With r²SCAN, we obtain for the (100) facet of Fe3CoAl4 intermetallic (P4/mmm, No. 123) (outermost layer 4 Al, subsurface Fe3Co and, on the other side, outermost layer Fe3Co, subsurface 4 Al) a mean surface energy of 2.60 J/m² and a mean tensile surface stress averaged over directions of 1.4 N/m.
With r2SCAN+U, we obtain for the (101) facet of Cu3Mn2F12·12H2O (P-1, No. 2) (outermost layer 4 H, subsurface 2 F and, on the other side, outermost layer FH2O, subsurface O) a mean surface energy of 0.39 J/m², an empty surface states below conduction bottom of 0.80 eV and a mean tensile surface stress averaged over directions of 0.6 N/m.